Simulation summary

With r2SCAN+rVV10, we obtain for a (111)-stacked superlattice of perovskite-structured SrTiO3 and BaZrO3 (3 and 1 cation planes in turn, stress-free, space group R3, pseudocubic axes a ≤ b ≤ c) (remark: not checked against measurements) a cell parameter a of 3.974 Å, a lattice parameter b of 3.975 Å, a c of 3.975 Å, a Vf.u. of 62.80 Å^3, a mean angle subtended at a shared anion by adjacent octahedral cations of 172.8 degrees and a largest cell-angle deviation Δθ_max from 90° of 0.1 degrees.
With DFT (LDA), we obtain for layered hexagonal (held flat) GaN with Sc on 8.33% of the cation sites (clamped to the wurtzite phase's (0001) plane at -2% biaxial strain, one quasi-random Ga44Sc4N48 cell) (remark: not checked against measurements) a unit-cell parameter a of 3.116 Å and a lattice parameter c of 5.456 Å.
With DFT (LDA), we obtain for wurtzite AlN doped with 16.7% Ga on the cation sites (unstressed, disorder represented by a single Al40Ga8N48 quasirandom cell) a unit-cell parameter a of 3.098 Å and a lattice parameter c of 4.984 Å.
Calculations on Ti-doped wurtzite Al0.67Sc0.33N with Ti on 12.5% of cation sites and charge-compensating vacancies on 4.17% of cation sites (unstressed, disorder represented by a single Al24Sc16Ti6N48 quasirandom cell) with DFT-r2SCAN (remark: not checked against measurements) yield a unit-cell parameter a of 3.343 Å and a lattice parameter c of 4.818 Å.
With DFT-PBEsol, we obtain for wurtzite AlN co-doped with Mg (16.7% of cation sites) and Hf (16.7% of cation sites) ((0001)-oriented film at 0% biaxial strain, single Al32Mg8Hf8N48 special quasirandom structure) (remark: not checked against measurements) a unit-cell parameter a of 3.244 Å and a lattice parameter c of 5.033 Å.
With DFT (LDA), we obtain for wurtzite GaN with In on 16.7% of the cation sites ((0001) film at 0% biaxial strain, one quasi-random Ga40In8N48 cell) (remark: not checked against measurements) a unit-cell parameter a of 3.211 Å and a lattice parameter c of 5.226 Å.
Calculations on wurtzite AlN co-doped with In (4.17% of cation sites) and Gd (4.17% of cation sites) (unstressed, disorder represented by a single Al44In2Gd2N48 quasirandom cell) with DFT-r2SCAN (remark: not checked against measurements) yield a unit-cell parameter a of 3.157 Å and a lattice parameter c of 5.044 Å.
With r2SCAN+rVV10, we obtain for layered hexagonal (held flat) Al0.75Sc0.25N with La on 16.7% of the cation sites (clamped to the wurtzite phase's (0001) plane at -2% biaxial strain, one quasi-random Al28Sc12La8N48 cell) (remark: not checked against measurements) a unit-cell parameter a of 3.296 Å and a lattice parameter c of 5.418 Å.
Calculations on Li2CdGe (space group Fm-3m) with DFT-r2SCAN (remark: the lattice has imaginary phonons at 295 K in one or more functionals) yield an a-axis lattice constant of 6.383 Å.
With r2SCAN+rVV10, we obtain for rock-salt MgO with 12 Be for Mg in 16 formula units (lowest arrangement found, stress-free, space group I4132, pseudocubic axes a ≤ b ≤ c) (remark: not checked against measurements; the rock-salt cell is probably only metastable; the structure is a saddle, not a minimum) a cell parameter a of 3.781 Å, a lattice parameter b of 3.781 Å, a c of 3.781 Å and a Vf.u. of 13.51 Å^3.
With DFT-r2SCAN, we obtain for polar orthorhombic (Pca21) ZrO2 with Al on 6.25% of the cation sites, Ce on 3.12% of the cation sites and compensating vacancies on 1.56% of the O sites (stress-free, one quasi-random Zr29Al2CeO63 cell) (remark: not checked against measurements) a unit-cell parameter a of 5.282 Å, a lattice constant b of 5.066 Å and a lattice parameter c of 5.083 Å.
With DFT (LDA), we obtain for polar orthorhombic ZrO2 (S.G. 29, Pca21), 1.56% O site vacancies, uncompensated (unstrained Zr32O63 supercell) (remark: not checked against measurements) a unit-cell parameter a of 5.213 Å, a lattice constant b of 5.016 Å and a lattice parameter c of 5.020 Å.
With DFT-r2SCAN, we obtain for Zr-doped wurtzite Al0.75Sc0.25N with Zr on 6.25% of cation sites and charge-compensating vacancies on 2.08% of cation sites ((0001)-oriented film at +3% biaxial strain, single Al32Sc12Zr3N48 special quasirandom structure) (remark: not checked against measurements) a unit-cell parameter a of 3.377 Å and a lattice parameter c of 4.761 Å.
Calculations on the Ruddlesden-Popper phase Ca4Sn3O10 (P21/c symmetry, relaxed to zero stress, a ≤ b along the ideal RP parent axes) with DFT (LDA) (remark: this method missed its lab check; the Ruddlesden-Popper cell can't hold tilts that may lower it) yield a cell parameter a of 3.938 Å, a lattice parameter b of 3.938 Å, a c of 27.312 Å and a Vf.u. of 211.60 Å^3.
Calculations on rutile TiO2 with 2 Sc for Ti and 1 O vacancy in 8 formula units (lowest arrangement found, (101) film clamped to the lattice of IrO2, space group P1, the ideal rutile cell's axes) with r2SCAN+rVV10 (remark: not checked against measurements) yield a cell parameter a of 4.637 Å, a lattice parameter b of 4.477 Å, a c of 3.077 Å, a Vf.u. of 31.87 Å^3 and a largest cell-angle deviation Δθ_max from 90° of 3.3 degrees.
Calculations on wurtzite GaN doped with 33.3% La on the cation sites ((0001)-oriented film at 0% biaxial strain, single Ga32La16N48 special quasirandom structure) with r2SCAN+rVV10 (remark: not checked against measurements) yield a unit-cell parameter a of 3.431 Å and a lattice parameter c of 5.520 Å.
Calculations on polar orthorhombic (space group No. 29) ZrO2 co-substituted with Y (6.25% of cation sites) and Ce (3.12% of cation sites) plus compensating O-site vacancies (1.56% of O sites) (unstressed, disorder represented by a single Zr29Y2CeO63 quasirandom cell) with r2SCAN+rVV10 yield a unit-cell parameter a of 5.285 Å, a lattice constant b of 5.089 Å and a lattice parameter c of 5.122 Å.
With DFT-r2SCAN, we obtain for Hf0.5Zr0.5O2 (polar orthorhombic Pca2₁) doped with Sb on 18.8% of the cation sublattice and charge-balanced by vacancies on 4.69% of O sites (unstressed, disorder represented by a single Hf13Zr13Sb6O61 quasirandom cell) (remark: not checked against measurements) a unit-cell parameter a of 5.348 Å, a lattice constant b of 5.098 Å and a lattice parameter c of 5.139 Å.
Calculations on wurtzite GaN doped with 41.7% Sc on the cation sites (unstressed, disorder represented by a single Ga28Sc20N48 quasirandom cell) with r2SCAN+rVV10 yield a unit-cell parameter a of 3.333 Å and a lattice parameter c of 5.182 Å.
With DFT-r2SCAN, we obtain for zinc-blende-type Al0.75Sc0.25N alloyed with Ga at a cation fraction of 33.3% (unstressed, disorder represented by a single Al20Ga16Sc12N48 quasirandom cell) a unit-cell parameter a of 4.539 Å.
With r2SCAN+rVV10, we obtain for wurtzite AlN co-doped with Mg (25% of cation sites) and W (8.33% of cation sites) (unstressed, disorder represented by a single Al32Mg12W4N48 quasirandom cell) (remark: not checked against measurements) a unit-cell parameter a of 3.205 Å and a lattice parameter c of 5.040 Å.
With DFT (LDA), we obtain for TiO2 in the rutile structure with Be on 1 of the Ti sites and 1 O site left vacant in 12 formula units (lowest-energy arrangement identified, zero stress, space group P1, ideal rutile cell setting with a ≤ b) (remark: not checked against measurements) a cell parameter a of 4.561 Å, a lattice parameter b of 4.565 Å, a c of 2.903 Å, a Vf.u. of 30.23 Å^3 and a largest cell-angle deviation Δθ_max from 90° of 0.8 degrees.
With DFT-HSE06, we obtain for Ge-doped wurtzite ZnO with Ge on 4.17% of cation sites and charge-compensating vacancies on 4.17% of cation sites (unstressed, disorder represented by a single Zn44Ge2O48 quasirandom cell) (remark: not checked against measurements) a unit-cell parameter a of 3.252 Å and a lattice parameter c of 5.218 Å.
With DFT (LDA), we obtain for TiO2 in the rutile structure with F on 4 of the O sites and 1 Ti site left vacant in 16 formula units (lowest-energy arrangement identified, zero stress, space group P1, ideal rutile cell setting with a ≤ b) (remark: not checked against measurements) a cell parameter a of 4.564 Å, a lattice parameter b of 4.565 Å, a c of 2.915 Å, a Vf.u. of 30.37 Å^3 and a largest cell-angle deviation Δθ_max from 90° of 0.3 degrees.
Calculations on wurtzite GaN doped with 16.7% Y on the cation sites ((0001)-oriented film at -3% biaxial strain, single Ga40Y8N48 special quasirandom structure) with DFT-PBEsol (remark: not checked against measurements) yield a unit-cell parameter a of 3.189 Å and a lattice parameter c of 5.378 Å.
With DFT-r2SCAN, we obtain for polar orthorhombic (space group No. 29) Hf0.5Zr0.5O2 co-substituted with Gd (12.5% of cation sites) and Ce (6.25% of cation sites) plus compensating O-site vacancies (3.12% of O sites) (unstressed, disorder represented by a single Hf13Zr13Gd4Ce2O62 quasirandom cell) (remark: not checked against measurements; the polar phase is strongly distorted; a more distorted form of the stress-free polar phase is lower) a unit-cell parameter a of 5.265 Å, a lattice constant b of 5.147 Å and a lattice parameter c of 5.165 Å.
Calculations on hafnium-doped rocksalt Al0.75Sc0.25N, dopant site fraction 12.5%, compensating cation-vacancy site fraction 4.17% (unstressed, disorder represented by a single Al28Sc12Hf6N48 quasirandom cell) with r2SCAN+rVV10 (remark: not checked against measurements) yield a unit-cell parameter a of 4.254 Å.
Calculations on gamma titanium aluminide with DFT-PBEsol yield an a-axis lattice constant of 2.795 Å and a c of 4.038 Å. Experiment gives TiAl (tetragonal P4/mmm) a = 2.826, c = 4.074 Å (phase in multiphase Dy-doped Ti-Al alloy, XRD Rietveld refinement).
Calculations on polar orthorhombic (space group No. 29) Hf0.5Zr0.5O2 co-substituted with Gd (12.5% of cation sites) and Si (6.25% of cation sites) plus compensating O-site vacancies (3.12% of O sites) (unstressed, disorder represented by a single Hf13Zr13Gd4Si2O62 quasirandom cell) with DFT (LDA) (remark: not checked against measurements; a more distorted form of the stress-free polar phase is lower) yield a unit-cell parameter a of 5.189 Å, a lattice constant b of 5.041 Å and a lattice parameter c of 5.063 Å.
With r2SCAN+rVV10, we obtain for polar orthorhombic HfO2 with Ce substituting for 6.25% of the cations ((001)-oriented film at -1% biaxial strain, single Hf30Ce2O64 special quasirandom structure) (remark: not checked against measurements) a unit-cell parameter a of 5.199 Å, a lattice constant b of 4.996 Å and a lattice parameter c of 5.107 Å.
Calculations on ZrO2 (polar orthorhombic Pca2₁) doped with Ca on 3.12% of the cation sublattice and charge-balanced by vacancies on 1.56% of O sites ((111)-oriented film at +1% biaxial strain, single Zr31CaO63 special quasirandom structure) with DFT (LDA) (remark: not checked against measurements) yield a unit-cell parameter a of 5.235 Å, a lattice constant b of 5.042 Å and a lattice parameter c of 5.064 Å.
Calculations on ZrO2 (polar orthorhombic Pca2₁) doped with Sr on 3.12% of the cation sublattice and charge-balanced by vacancies on 1.56% of O sites ((001)-oriented film at +1% biaxial strain, single Zr31SrO63 special quasirandom structure) with DFT (LDA) (remark: not checked against measurements) yield a unit-cell parameter a of 5.275 Å, a lattice constant b of 5.071 Å and a lattice parameter c of 5.019 Å.